According to optB88-vdW//rev-vdW-DF2, AlH(N(CH3)2)* → AlH* + N(CH3)2* on the W(110) surface (remark: the same calculation in rev-vdW-DF2 missed its lab check) has a transition-state energy relative to the adsorbed reactant of 0.68 eV.